Calculated properties

formula & space group & system & theory & mean atomic volume [Å^3/atom] \\
\hline
tetragonal Y-Co-Ni compound Y$_{3}$Co$_{2}$Ni & P4/mmm, #123 & - & DFT (PBEsol) & 18 \\
rhombohedral ordered Rb$_{2}$Se$_{0.5}$Te$_{0.5}$ & R$\bar{3}$m, #166 & -3.6% biaxial strain parallel to (11$\bar{2}$0) & r2SCAN+D4 & 45 \\
cubic I$_{6}$K$_{2}$Te & Fm$\bar{3}$m, #225 & - & DFT (PBEsol) & 42 \\
tetragonal Ca-Nb-Ir compound CaNb$_{2}$Ir$_{2}$ & I4/mmm, #139 & - & optB88-vdW & 21 \\
Ga6N2Sb3As & P1 & - & DFT (PBEsol) & 21 \\
monoclinic GeSiSn & C2/m, #12 & -0.8% biaxial strain parallel to (100) & GFN1-xTB (tight binding) & 25 \\
cubic bismuth yttrium fluoride (BiYF$_{6}$) & Fm$\bar{3}$m, #225 & - & DFT (PBEsol) & 22 \\
Pt3Ag2Cu & P-3m1 & +1% uniaxial strain along [11-20] & HSE06 hybrid DFT & 15 \\